Computed values

| compound | space group | case | theory | result |
|---|---|---|---|---|
| orthorhombic ZrHfAs2Te2 | Imm2, #44 | (001) face, outermost layer Te, subsurface Hf and, on the other side, outermost layer Te, subsurface Zr | r2SCAN meta-GGA | mean surface energy γ 1.11 J/m2; half the trace of the mean surface stress tensor (tensile positive) 0.8 N/m |
| La2Pd4InSn3 | P-4m2 | (001) surface, ending in Pd over InSn and, on the other side, ending in La over Sn | r2SCAN meta-GGA | mean surface energy γ 1.19 J/m2; half the trace of the mean surface stress tensor (tensile positive) -0.5 N/m |
| Sc3MoO7 | C2221 | (110) surface, ending in O over 2 O and 2 Sc and, on the other side, ending in O over 2 O | r²SCAN+U | mean surface energy γ 0.88 J/m2; energy of occupied surface states above the valence band maximum 0.30 eV; half the trace of the mean surface stress tensor (tensile positive) 2.1 N/m |
| tetragonal ZnNbZr2 | P4/mmm, #123 | (100) face, outermost layer 2 Zr, subsurface NbZn and, on the other side, outermost layer NbZn, subsurface 2 Zr | r2SCAN meta-GGA | mean surface energy γ 1.90 J/m2; half the trace of the mean surface stress tensor (tensile positive) 1.4 N/m |
| tetragonal Cd2GeSiAs4 | I-4, #82 | (001) face, outermost layer half a plane of CdGe, subsurface 2 As | r²SCAN+rVV10 | mean surface energy γ 0.97 J/m2; empty surface state depth below E_C 0.11 eV; half the trace of the mean surface stress tensor (tensile positive) 1.6 N/m |
| triclinic Bi4O7 | P-1, #2 | (001) face, outermost layer O, subsurface Bi | r2SCAN meta-GGA | mean surface energy γ 0.68 J/m2; half the trace of the mean surface stress tensor (tensile positive) 0.8 N/m |
| orthorhombic Ca2LiSi3 | Pnnm, #58 | (100) face, outermost layer half a plane of Li, subsurface Ca and, on the other side, outermost layer half a plane of Li, subsurface Si | r2SCAN meta-GGA | mean surface energy γ 1.12 J/m2; half the trace of the mean surface stress tensor (tensile positive) 0.8 N/m |
| monoclinic Mo2VS4 | C2/m, #12 | (001) face, outermost layer half a plane of S, subsurface V and, on the other side, outermost layer half a plane of S, subsurface Mo | r2SCAN meta-GGA | mean surface energy γ 1.28 J/m2; half the trace of the mean surface stress tensor (tensile positive) 0.8 N/m |
| L12 AgCu3 | - | (110) face, outermost layer 2 Cu, subsurface CuAg and, on the other side, outermost layer CuAg, subsurface 2 Cu | r2SCAN meta-GGA | mean surface energy γ 1.49 J/m2; half the trace of the mean surface stress tensor (tensile positive) 1.3 N/m |
| tetragonal Hg4MgSe5 | I-4m2, #119 | (103) face, outermost layer Hg, subsurface Se, Hg, Se, Hg, Se and Mg and, on the other side, outermost layer Se, subsurface Hg and Se | r²SCAN+rVV10 | mean surface energy γ 0.55 J/m2; half the trace of the mean surface stress tensor (tensile positive) 0.0 N/m |
| tetragonal AgIrTi4 | P4/mmm, #123 | (100) face, outermost layer Ti2Ir, subsurface Ti2Ag and, on the other side, outermost layer Ti2Ag, subsurface Ti2Ir | r2SCAN meta-GGA | mean surface energy γ 2.41 J/m2; half the trace of the mean surface stress tensor (tensile positive) 2.3 N/m |
| tetragonal Sn4AlAg3Ba2 | P-4m2, #115 | (100) face, outermost layer BaAgAlSn2, subsurface BaAg2Sn2 and, on the other side, outermost layer BaAg2Sn2, subsurface BaAgAlSn2 | r2SCAN meta-GGA | mean surface energy γ 0.68 J/m2; half the trace of the mean surface stress tensor (tensile positive) 1.5 N/m |